Simulation summary

* zinc-blende gallium arsenide in F$\bar{4}$3m, iridium substitutional on gallium, charge 0, spin 1, about Cs symmetry, nucleus: As with 1 Ir at 2.41 Å and 3 Ga at 2.46 to 2.47 Å, 2.41 Å from the atom with the most spin: hybrid DFT (HSE06) (remark: the ground state is unsure; the isotropic part lacks core polarization; in a test radical the isotropic part was over 25% off the all-electron value) principal HFCC A(⁷⁵As), smallest in magnitude 88.6 MHz, intermediate-magnitude principal value of the ⁷⁵As hyperfine tensor 94.6 MHz, largest-magnitude principal value of the ⁷⁵As hyperfine tensor 146 MHz
* reaction Ru(cymene)(chd)* → Ru(cyclo[CH2CHCHCHCHCH])(cymene)* + H* on Ru(0001) precovered with 7.5 O per nm², 1.59 nm² cell, chd: 1,3-cyclohexadiene, cymene: p-cymene: RPBE//rev-vdW-DF2 (remark: it binds differently on the clean surface) change in transition-state energy from the clean surface, with both energies relative to the gas 0.21 eV
* aqueous Si-Si cleavage reaction between HF and the SiF$_3$-SiH$_2$OH cluster model of silicon, 3 extra explicit H2O, [etchant] = 1 M, associative pathway: PBE0-D3(BJ)/SMD//B3LYP-D4 (remark: this method missed its lab check; the change with temperature is unreliable) log10 of the pseudo-first-order Eyring rate constant per bond in s⁻¹ at 80 °C and 1 mol/L etchant -3.3
* 4H-silicon carbide in P6$_3$mc, defect pair of a vanadium substitutional on silicon and a chlorine substitutional on carbon, on the quasi-cubic site of C and the quasi-cubic site of Si, net spin 3 μB at charge +1 and 2 μB at charge 0: DFT (r2SCAN) (remark: the spin is unsure; this method missed its lab check) (+/0) charge transition level above the VBM 2.26 eV, (+/0) charge transition level below the CBM 0.35 eV
* gaseous AlCl2(NEt2), name: dichloro(diethylamido)aluminium: G0W0@ωB97X-D3(BJ)//ωB97X-D3(BJ) (remark: not checked against measurements) binding energy of occupied level 14, counted from the highest, with levels of like energy grouped 15.1 eV, binding energy of occupied level 15, counted from the highest, with levels of like energy grouped 16.2 eV, binding energy of occupied level 16, counted from the highest, with levels of like energy grouped 17.0 eV, binding energy of occupied level 17, counted from the highest, with levels of like energy grouped 19.3 eV, binding energy of occupied level 18, counted from the highest, with levels of like energy grouped 21.0 eV, binding energy of occupied level 19, counted from the highest, with levels of like energy grouped 23.1 eV
* hydrolytic cleavage of the zirconium–oxygen bond of the ZrO$_2$ model compound Zr(OH)$_3$-OZr(OH)$_3$ by H2O in an aqueous medium, neat H₂O, hydrolytic route, 6 added explicit H₂O: r²SCAN-D4/SMD//B3LYP-D4 (remark: this method missed its lab check; the change with temperature is unreliable; the metal has fewer neighbors than in many solids, so may react far more easily than its film; the metal may hold too few waters; ωB97M-V's barriers on metals are below measured ones; forms with a further bridge, which can be much lower, were left out) log10 of the pseudo-first-order Eyring rate constant per bond in s⁻¹ at 80 °C in pure water 7.1, log10 of the pseudo-first-order Eyring rate constant per bond in s⁻¹ at 160 °C in pure water 8.0
* α-quartz silica in P3$_2$21, carbon–arsenic complex (C$_{O}$–As$_{Si}$), net magnetization 2 μB (q = +3), 1 μB (q = +2), metastable geometry for q = +2: DD-r²SCAN (remark: it has rearranged away from the named sites; one charge is never the lowest (negative U); the same atoms are lower as another defect; the spin is unsure; the pair isn't bound at some charges; an unsure charge correction; such values missed their lab check) photoluminescence linewidth at 0 K for recombination of a conduction-band electron with the defect in charge state +3 0.67 eV, FWHM at 0 K of the luminescence from hole capture by a centre of charge +2 0.61 eV
* Bi(C$_2$H$_3$O$_2$)$_2$(H$_2$O)$_5$⁺ (aq), tricapped trigonal prismatic, singlet, ligand bound by 4 carboxyl O; ligand, in any protonation state: acetate: B3LYP-D4/C-PCM with 12 explicit outer waters d$_{av}$(Bi–O_carboxyl) 2.539 angstrom, average Bi–O$_w$ bond distance 2.623 angstrom, n$_{HB}$ donated to outer-shell waters 10, number of H-bonds accepted from outer-shell waters 7
* reconstructed amorphous HfO$_2$ with F, recoil ejection of O from the surface, primary knock-on atom O, 2.49 Å deeper than the outermost atom, 2 O–Hf bonds to the slab, directed along the normal toward vacuum, 1.19 nm² cell, 0 K: DFT (r2SCAN) (remark: a learned potential made the glass) mean length of its O-Hf bonds to the surface before the kick 1.94 angstrom, Bader charge on the kicked O atom before the kick -1.23 e, mean Bader charge on the bonded Hf neighbors before the kick 2.65 e
* hydroxylated monoclinic ZrO$_2$ (001) with a bridging OH density of 7.5 nm⁻², reaction O-AlMeCl* + H2O → O-AlCl(OH)* + CH4 (co-reactant's ligand exchange; following O-H* + AlMe2Cl → O-AlMeCl* + CH4; the grafted Al is bonded to two O and one OH of the surface), slab area 1.07 nm² per cell: HSE06-D3(BJ)//r²SCAN+rVV10 calculated HOMO–LUMO gap of the thin slab before reaction (including surface states) 4.61 eV, slab HOMO energy vs. vacuum before reaction -7.41 eV, vacuum-aligned lowest empty level of the slab before the surface reaction -2.80 eV, calculated transition-state bandgap of the thin slab with surface states included 4.47 eV, calculated band gap of the thin slab after the reaction step (surface states included, any gas-phase product removed) 5.23 eV, E$_{HOMO}$ − E$_{vac}$ of the slab after the reaction step with any gaseous product removed -8.03 eV
* SrTiO$_3$ in the amorphous state, reaction Ti-O + HCl → Ti-Cl + H-O of one molecule with one Ti-O bond, at a representative 1.8 Å Ti–O bond, attacked Ti coordinated by 4 O, leaving O by 1 Ti and 3 Sr at 109°, 114° and 124° to the bond: r²SCAN on r²SCAN+rVV10 geometries (remark: the same calculation in r2SCAN+rVV10 missed its lab check on reaction energies; a learned potential made the glass; other bonds change too; the search is unsure in glasses with a metal; the molecule falls apart with no barrier; the attacked bond doesn't fully break; includes a lasting rearrangement of the glass) energy of reaction from the separated gas molecule and glass, negative when energetically favored 0.54 eV
* V_Ga near the interface of SiO$_2$ on polar Al$_{0.25}$Ga$_{0.75}$N surfaces, 1.2-Å depth in Al$_{0.25}$Ga$_{0.75}$N relative to interface 2, (000$\bar{1}$) (N-polar) Al$_{0.25}$Ga$_{0.75}$N face adjoining SiO$_2$, bonded to 4 N atoms: DFT (r2SCAN) (remark: one site in one model; a metastable level in HSE06; the defect moves or rebonds away from this site; includes a wider rearrangement of the stack; not converged with the cell's size; the same calculation in HSE06 missed its lab check) +2/-1 trap level above the Al$_{0.25}$Ga$_{0.75}$N valence band edge 1.26 eV, 0/-1 trap level above the Al$_{0.25}$Ga$_{0.75}$N valence band edge 1.03 eV
* hexagonal vanadium aluminum carbide (V$_2$AlC) in P6$_3$/mmc, gallium diffusing by the vacancy mechanism, on the Al sublattice, in a pair with one Al vacancy: PBEsol on r²SCAN geometries (remark: the same calculation in r2SCAN missed its lab check) activation energy for diffusion with a frozen-in vacancy concentration 0.73 eV
* reaction Ti(NH2)Cp2* → Ti(NH2)(Cp)* + (Cp)* on N/Ti-terminated TiN(100): rev-vdW-DF2 (remark: this method missed its lab check) E$_{TS}$ − E$_{IS}$, with the adsorbed reactant as initial state 0.19 eV
* gaseous PtCl2(tmeda)⁺, cation of: dichloro(tetramethylethylenediamine)platinum: ωB97M-V//ωB97X-D3(BJ) ground-state spin multiplicity (2S + 1) 2
* a-GaZnO (Ga:Zn = 1:5), O atom (of a hydroxyl; neighbours Zn at 2.01 Å (which has 4 O), Zn at 2.03 Å (4 O), Zn at 2.07 Å (4 O); H at 0.968 Å; 0.97 Å from the defect) at interstitial H (charge +1; as a hydroxyl; nearest metals Zn at 2.3 Å, Zn at 2.5 Å, Zn at 2.5 Å, Zn at 2.6 Å and Zn at 2.7 Å): r²SCAN with half a core hole (remark: such values missed their lab check; a learned potential made the glass) change in oxygen K-edge X-ray absorption onset energy from that of the same atom without the defect 1.94 eV, ΔE$_{centroid}$ (O K-edge XAS, relative to the same atom without the defect) 1.35 eV
* α-Al2O3 in R-3c, interstitial Rh, in its lowest form at each charge: DD-r²SCAN (remark: not checked against measurements) lowest principal value of the force dipole tensor at defect charge q = +3, Fermi level at the top of the valence band (positive when it dilates the crystal) 13.7 eV, middle principal elastic dipole moment at charge +3, Fermi level at VBM (sign convention: positive expands the crystal) 13.7 eV, largest elastic dipole eigenvalue at charge +3, Fermi energy at the valence-band maximum (positive if the lattice expands) 60.7 eV
* a-GaZnO (Ga:Zn = 1:2), Ga atom (bonded to 4 O; 2.45 Å from the defect) at interstitial H (charge +1; as a hydroxyl; nearest metals Ga at 2.5 Å, Zn at 2.5 Å, Zn at 2.8 Å, Ga at 3.0 Å and Zn at 3.3 Å): DFT (r2SCAN) (remark: such values missed their lab check; a learned potential made the glass; includes a lasting rearrangement of the glass) ⁷¹Ga quadrupolar coupling constant C_Q -15.7 MHz, electric field gradient asymmetry parameter 0.57
* CO-covered Ir(100), cell cross-section 1.19 nm^2: rev-vdW-DF2 (remark: a forced packing, past saturation) Φ at 15.1 adsorbates per nm² 7.10 eV, q$_{Bader}$ per adsorbate (average, 15.1 nm⁻²) -0.15 e, Φ at 16.8 adsorbates per nm² 7.17 eV, q$_{Bader}$ per adsorbate (average, 16.8 nm⁻²) -0.15 e
* Rh(CO)4 adsorbed on Rh(111) precovered with 6.0 CO per nm², 1.01 nm² cell: RPBE//rev-vdW-DF2 (remark: the same calculation in rev-vdW-DF2 missed its lab check on clean surfaces; a ligand is bound by another atom than usual; the layer rearranges into a higher form than its reference, and a lower one may exist) formation energy referenced to solid Rh and gas-phase CH$_4$, H$_2$O and H$_2$ 7.30 eV, change in adsorbate binding energy from the clean surface (positive = weakened, negative = strengthened) 1.07 eV
* a-InZnO (In:Zn = 1:5), Zn atom (bonded to 4 O; 2.39 Å from the defect) at interstitial H (charge +1; as a hydroxyl; nearest metals Zn at 2.4 Å, Zn at 2.4 Å, Zn at 2.5 Å, Zn at 2.8 Å and Zn at 2.8 Å): DFT (r2SCAN) (remark: not checked against measurements; a learned potential made the glass; without the cell's charged background, about 0.2 eV higher per unit of positive charge; with the core hole its sign may differ) initial-state Zn 1s core-level shift (CLS) from the mean Zn binding energy in the defect-free film 0.56 eV, defect-induced initial-state shift in the Zn 1s binding energy of the same atom 0.61 eV
* bare 2×2 adatom–rest-atom reconstructed (111) face of Si, surface Si atom (bonded to 4 Si, and to O of the adsorbate; level with the adsorbate-free surface's top heavy atom) beside intact adsorbed EtOH, coverage 0.65 × 10¹⁴ cm⁻²: r²SCAN ΔSCF on r²SCAN+rVV10 geometries (remark: the real surface's full reconstruction is left out) binding energy E$_b$ of the silicon 2p3/2 level with respect to the vacuum level of the surface without adsorbates (calibrated to one measured line) 105.24 eV, Si 2p3/2 chemical shift referenced to the substrate's own Si 2p3/2 line 1.16 eV, Si 2p3/2 BE shift from the substrate line (initial-state part only) 1.28 eV, Si 2p3/2 final-state shift vs. the substrate line -0.12 eV
* GaN (P63mc) with Mn on 2.78% of the Ga sites (1.2×10²¹ cm⁻³), periodic array of neutral dopants, at the undoped r2SCAN lattice, site symmetry 3m, no spin-orbit coupling: TASK on r²SCAN geometries (remark: not checked against measurements; the valence band edge is ill-defined) change in energy with doping of the lowest level split from the top of the valence band, for majority spin -0.116 eV, spectral weight w of the lowest-lying sublevel of the majority-spin valence-band edge 77 %, doping-induced shift of the second-lowest level of the split valence band edge (majority spin) 1.116 eV, majority-spin spectral weight of the second-lowest VBM sublevel 19 %
* AlP (F-43m) with a substitutional zinc concentration of 1.5×10²¹ cm⁻³ (6.25% of the aluminum sublattice), neutral dopants in a periodic supercell, undoped r2SCAN lattice parameters, without SOC: DFT (r2SCAN) (remark: the same calculation in HSE06 missed its lab check) calculated hole-induced band gap change in the pristine host (jellium model, equal carrier density) 0.053 eV, optical effective mass of the undoped host with the same number of holes in a jellium background 0.672 m0, unscreened plasma energy of the undoped host at the same hole concentration with a jellium background 1.77 eV